Simulation summary

Formula	System	Functional	Remark	Result
hydroxylated anatase TiO2(001), with 4.7 terminal OH per nm²	reaction O-Ti(NMe2)3* + H2O → O-Ti(NMe2)2(OH)* + HNMe2 (co-reactant's ligand exchange; following O-H* + Ti(NMe2)4 → O-Ti(NMe2)3* + HNMe2; the grafted Ti is bonded to one O of the surface), 1.28 nm² cell	RPBE//r2SCAN+rVV10	not checked against measurements	adsorption energy before reaction (negative if bound) -0.27 eV; reaction energy (from the separated reactants to the separated products) -0.74 eV; reaction energy (from the separated reactants to the separated products, at the best site found) -0.74 eV; reaction energy (from the separated reactants to the adsorbed products, before desorption) 0.06 eV; desorption energy of the gaseous product -0.80 eV
H-passivated Si(001)-(2×1)	reaction SnH4(g) + H* → SnH3* + H2(g) (exchange with a surface group; the molecule's Sn atom gives one of its own H atoms to the leaving group, and takes the surface's) at a surface Si atom, surface cell area 2.36 nm²	RPBE//r2SCAN+rVV10	not checked against measurements	adsorption energy before reaction (negative if bound) 0.22 eV; reaction energy (from the separated reactants to the separated products) -0.23 eV; reaction energy (from the separated reactants to the adsorbed products, before desorption) -0.23 eV; desorption energy of the gaseous product 0.00 eV
2×1-reconstructed clean Si(001)	reaction Si3H8(g) → SiH(SiH3)2* + H* (dissociative adsorption; SiH(SiH3)2 goes to the Ge atom and H to the Si atom) at neighbouring atoms of two dimers in one row (bare Si and bare Ge), surface cell area 2.36 nm²	r2SCAN+rVV10	not checked against measurements	adsorption energy before reaction (negative if bound) -0.76 eV
β-Si3N4(0001) with 6.0 NH2 and 6.0 NH per nm²	reaction N-H* + Si2Cl6 → N-SiCl3* + SiHCl3 (first ligand exchange; SiCl3 = trichlorosilyl), 1.50 nm² cell	r2SCAN+rVV10	not checked against measurements; other bonds change too	adsorption energy before reaction (negative if bound) -0.88 eV
amorphous SiO2 with 4.1 Si-CH3 per nm²	etch step (*O)3Si(CH3) + HF(g) → (*O)3SiF + CH4(g) (HF replacing CH3), at the Si that starts bonded to O at 1.61, O at 1.64, O at 1.66 and C at 1.84 Å, whose 1.84 Å bond breaks, 1.45 nm² cell	rev-vdW-DF2//r2SCAN+rVV10	not checked against measurements; one patch of a glass that a learned potential made; one site of one small amorphous model	adsorption energy before reaction (negative if bound) -0.42 eV
hydroxylated α-Al2O3(0001), with 5.1 terminal OH and 5.1 bridging OH per nm²	reaction O-H* + Hf(NEtMe)4 → O-Hf(NEtMe)3* + HNEtMe (first ligand exchange), 1.37 nm² cell	HSE06-D3(BJ)//r2SCAN+rVV10	not checked against measurements	adsorption energy before reaction (negative if bound) -0.99 eV; reaction energy (from the separated reactants to the separated products) -1.56 eV; reaction energy (from the separated reactants to the separated products, at the best site found) -1.67 eV; reaction energy (from the separated reactants to the adsorbed products, before desorption) -1.98 eV; desorption energy of the gaseous product 0.42 eV
GaN (112̄0) surface, otherwise clean	reaction NH3(g) + C2H5* → NH2* + C2H6(g) (exchange with a surface group; the molecule's H atom bonds to the surface group's C atom, and the rest of the molecule stays on the surface) at a surface Ga atom, adjacent N-H group, surface supercell of 1.14 nm²	HSE06-D3(BJ)//r2SCAN+rVV10	not checked against measurements	adsorption energy before reaction (negative if bound) -1.46 eV; reaction energy (from the separated reactants to the separated products) -0.44 eV; reaction energy (from the separated reactants to the adsorbed products, before desorption) -0.87 eV; desorption energy of the gaseous product 0.43 eV
clean (0001) surface of Ru	reaction EtSH → SEt* + H* (dissociative adsorption), surface cell area 1.01 nm²	r2SCAN+rVV10	not checked against measurements	adsorption energy before reaction (negative if bound) -1.94 eV; reaction energy (from the separated reactants to the product) -3.37 eV
bare monoclinic HfO2(-111)	reaction MoCl5 → MoCl4* + Cl* (dissociative adsorption), 1.31 nm² cell	HSE06-D3(BJ)//r2SCAN+rVV10	not checked against measurements	adsorption energy before reaction (negative if bound) -3.81 eV; reaction energy (from the separated reactants to the product) -4.12 eV
H-covered 4H-SiC(0001)	reaction NH2(g) + H* → NH3(g) (abstraction by a radical) at a surface Si atom, 0.98 nm² cell	rev-vdW-DF2//r2SCAN+rVV10	not checked against measurements	adsorption energy before reaction (negative if bound) -0.15 eV; reaction energy (from the separated reactants to the separated products) -1.02 eV; reaction energy (from the separated reactants to the adsorbed products, before desorption) -1.16 eV; desorption energy of the gaseous product 0.14 eV
clean Co(0001) slab	etch step CH3F(g) → CH3 (on 3 Co) + F (on 3 Co) (CH3F breaking its C-F bond), surface unit cell of 0.84 nm²	r2SCAN+rVV10	not checked against measurements	adsorption energy before reaction (negative if bound) -0.32 eV; reaction energy (from the separated reactants to the product) -1.95 eV
otherwise hydrogen-terminated Ge(110) surface	reaction SiH3Cl(g) → SiH3* + Cl* (dissociative adsorption) at two bonded surface atoms (bare Ge and bare Ge), surface cell area 1.36 nm²	RPBE//r2SCAN+rVV10	not checked against measurements	adsorption energy before reaction (negative if bound) 0.20 eV; reaction energy (from the separated reactants to the product) -0.61 eV